Calculated properties

formula & system & theory & remark & quadrupole coupling C_Q of ¹¹⁵In [MHz] \\
\hline
amorphous InGaZnO4 of low density (4.75 g/cm³) & In atom (bonded to 6 O at 2.08 to 2.54 Å), defect-free, quenched sample 4 & LAK on r²SCAN geometries & such values missed their lab check, which had only other elements; a learned potential made the glass & -155 \\